Calculated properties

We ran GGA-PBEsol on NiAl (CsCl prototype), Σ5 (310)[001] symmetric tilt GB, Ni on Al site (0.78 nm² per antisite atom) (remark: not checked against measurements) and found that its antisite-induced change in the ideal work of separation, per antisite atom, in the Rice-Wang model (negative if cohesion is weakened), without migration of the antisite atom to another surface site is 0.80 eV.

When Co substituting for Si at the coincidence interface of B20 CoSi(001) with bcc Ta(110) (one antisite atom per 1.15 nm², matched at 6:15 surface cells, rotated by 1°, Ta strained by 2.7% and -3.2%) is calculated with RPBE (remark: the same calculation in r2SCAN missed its lab check; an idealized interface, with no sites tried inside the Ta; a lower structure may exist; the interface was relaxed in a higher electronic state; the host has moments that may be an artifact; the conductor would break within itself first), the Rice–Wang ΔW_sep per antisite atom, antisite on the Ta fracture surface (negative = embrittling) is 1.42 eV.

We ran RPBE on the Ru_Al substitution at the CSL Σ9 (221)[11̄0] symmetric tilt boundary in RuAl (CsCl structure) (0.80 nm² per antisite atom) (remark: not checked against measurements) and found that its Rice-Wang change in work of separation per antisite atom, with the antisite atom at its most stable site on either fracture surface (negative = embrittling) is 0.18 eV.

When Cu substituting for Al at the coincidence interface of Al-terminated θ-CuAl2(001) with Ti(0001) (one antisite atom in 1.08 nm², cells matched 3:15 at the surfaces, in-plane twist 15°, Ti strains 0.1% and -3.6%) is calculated with RPBE (remark: the same calculation in r2SCAN missed its lab check; an idealized interface, with no sites tried inside the Ti; the partner has distorted; the interface was relaxed in a higher electronic state; the conductor would break within itself first), the Rice–Wang ΔW_sep per antisite atom, antisite on the Ti fracture surface (negative = embrittling) is 0.20 eV.

When Si substituting for W at the coincidence interface of tetragonal WSi2(110) with Ti-terminated TiN(111) (one antisite atom per 0.71 nm², matched at 4:9 surface cells, rotated by 0.2°, TiN strained by 1.2% and 0.4%) is calculated with r²SCAN (remark: this method missed its lab check; an idealized interface, with no sites tried inside the TiN; the conductor would break within itself first), the work-of-separation change per antisite atom, Rice–Wang, WSi₂ fracture surface (embrittling if negative) is -0.63 eV and the ΔW_sep, antisite on the WSi₂ fracture surface, per unit area is -0.14 J/m².

We ran rev-vdW-DF2 on Si substituting for Co at the coincidence interface of Si-terminated CoSi2(111) with two sheets of graphene (one antisite atom per 1.10 nm², matched at 3:7 surface cells, rotated by 10.9°, graphene strained by 0.1% and 0.1%) (remark: the same calculation in r2SCAN missed its lab check; an idealized interface, with no sites tried inside the graphene) and found that its work-of-separation change per antisite atom, Rice–Wang, CoSi₂ fracture surface (embrittling if negative) is 0.03 eV.

When the W_Si substitutional defect at the (112) symmetric [11̄0]-tilt grain boundary in C11b WSi₂ (0.82 nm² per antisite atom) is calculated with GGA-PBEsol (remark: not checked against measurements), the Rice-Wang change in work of separation per antisite atom, with the antisite atom at its most stable site on either fracture surface (negative = embrittling) is 0.25 eV.

When Al substituting for Cu at the coincidence interface of Al-terminated θ-CuAl2(001) with TiN(001) (one antisite atom per 0.72 nm², matched at 1:4 surface cells, rotated by 0°, TiN strained by 0.3% and 0.3%) is calculated with RPBE (remark: the same calculation in r2SCAN missed its lab check; an idealized interface, with no sites tried inside the TiN), the work-of-separation change per antisite atom, Rice–Wang, CuAl₂ fracture surface (embrittling if negative) is -0.24 eV.

We ran r²SCAN on Co substituting for Si at the coincidence interface of B20 CoSi(001) with TiN(001) (antisite areal density 1/0.77 nm⁻², 4:9 coincidence-site supercell, twisted by 0°, with -2.4% and -2.4% strain on TiN) (remark: this method missed its lab check; an idealized interface, with no sites tried inside the TiN; the host has moments that may be an artifact; the interface was relaxed in a higher electronic state; may not be fully relaxed) and found that its work-of-separation change per antisite atom, Rice–Wang, TiN fracture surface (embrittling if negative) is 4.17 eV and its ΔW_sep, antisite on the TiN fracture surface, per unit area is 0.87 J/m².

When W substituting for Si at the coincidence interface of tetragonal WSi2(110) with Si-terminated 3C-SiC(111) (antisite areal density 1/0.71 nm⁻², 4:9 coincidence-site supercell, twisted by 0.2°, with -1.7% and -2.5% strain on SiC) is calculated with GGA-PBEsol (remark: the same calculation in r2SCAN missed its lab check; an idealized interface, with no sites tried inside the SiC; includes a transfer of charge that parted faces wouldn't have), the work-of-separation change per antisite atom, Rice–Wang, SiC fracture surface (embrittling if negative) is 3.25 eV.

When Co substituting for Si at the coincidence interface of B20 CoSi(001) with Ta-terminated WC-type TaN(0001) (antisite areal density 1/1.54 nm⁻², 8:21 coincidence-site supercell, twisted by 0°, with -0.5% and -1.5% strain on TaN) is calculated with GGA-PBEsol (remark: the same calculation in r2SCAN missed its lab check; an idealized interface, with no sites tried inside the TaN; the interface was relaxed in a higher electronic state; the conductor would break within itself first), the work-of-separation change per antisite atom, Rice–Wang, TaN fracture surface (embrittling if negative) is 2.14 eV.

We ran RPBE on Si in place of Mo at the MoSi₂(110) (tetragonal) / TiN(111) (N-terminated) coincidence interface (antisite areal density 1/0.71 nm⁻², 4:9 coincidence-site supercell, twisted by 0.1°, with 0.9% and 0.6% strain on TiN) (remark: the same calculation in r2SCAN missed its lab check; an idealized interface, with no sites tried inside the TiN; the fracture surfaces are metastable) and found that its work-of-separation change per antisite atom, Rice–Wang, TiN fracture surface (embrittling if negative) is -1.83 eV.

We ran GGA-PBEsol on the Si_Mo substitutional defect at the (114) symmetric [11̄0]-tilt grain boundary in C11b MoSi₂ (0.81 nm² per antisite atom) (remark: not checked against measurements; the fracture surfaces are metastable) and found that its antisite-induced change in the ideal work of separation, per antisite atom, in the Rice-Wang model (negative if cohesion is weakened), without migration of the antisite atom to another surface site is -3.42 eV.

When Ti substituting for Si at the metastable form of the coincidence interface of C54 TiSi2(001) with N-terminated wurtzite AlN(000-1) (one antisite defect in every 0.79 nm², 4:9 surface cells coincident, 0.1° twist, AlN lattice strained by 2.5% and 1.9%, axes ordered from a (shortest) to c (longest)) is calculated with RPBE (remark: the same calculation in r2SCAN missed its lab check; an idealized interface, with no sites tried inside the AlN; the clean interface may be only metastable; the fracture surfaces are metastable; the conductor would break within itself first), the work-of-separation change per antisite atom, Rice–Wang, TiSi₂ fracture surface (embrittling if negative) is 0.42 eV.

When Ti on the Si site at the (101) twin boundary in C54 TiSi₂ (one antisite atom per 0.80 nm², with a the shortest axis and c the longest) is calculated with RPBE (remark: not checked against measurements), the antisite-induced change in the ideal work of separation, per antisite atom, in the Rice-Wang model (negative if cohesion is weakened), without migration of the antisite atom to another surface site is -0.72 eV.

When Co substituting for Si at the Σ5 (310)[001] symmetric tilt grain boundary in fluorite CoSi2 (one antisite atom per 0.89 nm²) is calculated with r²SCAN (remark: not checked against measurements; the host has moments that may be an artifact; the fracture surfaces are metastable), the Rice-Wang change in work of separation per antisite atom, with the antisite atom at its most stable site on either fracture surface (negative = embrittling) is -0.67 eV, the change in work of separation normalized by interface area, antisite atom at its most stable site on either fracture surface is -0.12 J/m² and the E_seg,FS (antisite, bulk CoSi₂ substitutional site to most stable site on either fracture surface, negative if bound) is -1.83 eV.

When Si substituting for Mo at the coincidence interface of tetragonal MoSi2(110) with β-Si3N4(0001) (antisite areal density 1/0.53 nm⁻², 3:1 coincidence-site supercell, twisted by 29.9°, with 3.1% and 2.8% strain on Si₃N₄) is calculated with GGA-PBEsol (remark: the same calculation in r2SCAN missed its lab check; an idealized interface, with no sites tried inside the Si3N4; the two sides sheared, so it depends on the coverage; the fracture surfaces are metastable), the work-of-separation change per antisite atom, Rice–Wang, MoSi₂ fracture surface (embrittling if negative) is -0.02 eV.

When substitutional Al on the Cu site at the metastable variant of the Σ5 (310)[001] symmetric tilt grain boundary in θ-CuAl₂ (0.91 nm² per antisite atom) is calculated with GGA-PBEsol (remark: not checked against measurements), the Rice-Wang change in work of separation per antisite atom, with the antisite atom at its most stable site on either fracture surface (negative = embrittling) is -0.65 eV.

We ran r²SCAN on the Sc-for-Al substitution at the coincidence-type interphase boundary between (111)-oriented Al₃Sc and (0001)-oriented Ti (one antisite atom in 0.87 nm², cells matched 1:4 at the surfaces, in-plane twist 0°, Ti strains -1.6% and -1.6%) (remark: this method missed its lab check; an idealized interface, with no sites tried inside the Ti; the conductor would break within itself first) and found that its work-of-separation change per antisite atom, Rice–Wang, Al₃Sc fracture surface (embrittling if negative) is -0.53 eV and its ΔW_sep, antisite on the Al₃Sc fracture surface, per unit area is -0.10 J/m².

We ran r²SCAN on substitutional Ni on the Si sublattice at the Σ5 (310)/[001] STGB in fluorite NiSi₂ (0.92 nm² per antisite atom) (remark: not checked against measurements; the fracture surfaces are metastable; the cut leaves faces that lie above the crystal's plain ones) and found that its Rice-Wang change in work of separation per antisite atom, with the antisite atom at its most stable site on either fracture surface (negative = embrittling) is 0.01 eV, its change in work of separation normalized by interface area, antisite atom at its most stable site on either fracture surface is 0.00 J/m² and its E_seg,FS (antisite, bulk NiSi₂ substitutional site to most stable site on either fracture surface, negative if bound) is 0.27 eV.

We ran RPBE on Si substituting for Co at the coincidence interface of Si-terminated CoSi2(111) with Ti(0001) (one antisite atom per 0.86 nm², matched at 7:12 surface cells, rotated by 10.9°, Ti strained by -2.2% and -2.2%) (remark: the same calculation in r2SCAN missed its lab check; an idealized interface, with no sites tried inside the Ti; the partner has distorted; the fracture surfaces are metastable; the interface was relaxed in a higher electronic state; the conductor would break within itself first) and found that its Rice–Wang ΔW_sep per antisite atom, antisite on the Ti fracture surface (negative = embrittling) is -1.78 eV.

We ran RPBE on Si substituting for Ni at the coincidence interface of Si-terminated NiSi2(111) with Ta-terminated WC-type TaN(0001) (antisite areal density 1/0.88 nm⁻², 7:12 coincidence-site supercell, twisted by 10.9°, with -1% and -1% strain on TaN) (remark: the same calculation in r2SCAN missed its lab check; an idealized interface, with no sites tried inside the TaN; the conductor would break within itself first) and found that its work-of-separation change per antisite atom, Rice–Wang, TaN fracture surface (embrittling if negative) is 0.02 eV.